Simulation summary

1. product-complex minimum on the gas-phase potential energy surface for the protolysis GaHF2 + H2 → GaH2F + HF, singlet: PBE0-D3(BJ)//ωB97X-D3(BJ) (remark: not checked against measurements) H(298 K) − ΣH(free reactants, 298 K) 24.6 kJ/mol
2. the reaction BOC(CH3)(CHC(CH3)(O))* → acac* + B* on Pt(111), acac: acetylacetonate: optB88-vdW//rev-vdW-DF2 (remark: the same calculation in rev-vdW-DF2 missed its lab check) barrier height from the adsorbed reactant to the transition state 1.65 eV
3. m-hafnium dioxide, defect pair of Mg replacing Hf and Cu at an interstitial site, charge +2, spin 1/2, about C1 symmetry, nucleus: Cu with 4 O at 1.81 to 1.84 Å, 1 Mg at 2.49 Å and 1 Hf at 2.65 Å, part of the defect, 3.57 Å from the atom with the most spin: hybrid DFT (HSE06) (remark: transition-metal guests' couplings missed their lab check) principal value of A(⁶³Cu) closest to zero -5.73 MHz, ⁶³Cu principal hyperfine coupling constant (intermediate in magnitude) -6.70 MHz, principal value of A(⁶³Cu) with the largest magnitude -7.68 MHz, core-shell contribution to the ⁶³Cu isotropic HFCC 0.50 MHz
4. amorphous oxide with a metal composition of In:Ga:Zn = 1:3:6, O atom (bonded to 2 Ga and 1 Zn; 3.60 Å from the defect) at interstitial H (charge +1; as a hydroxyl; nearest metals Ga at 2.4 Å, Ga at 2.5 Å, Zn at 2.6 Å, Zn at 2.7 Å and Ga at 2.9 Å): DFT (r2SCAN) (remark: such values missed their lab check; a learned potential made the glass) ¹⁷O C_Q 4.82 MHz, electric field gradient asymmetry parameter 0.39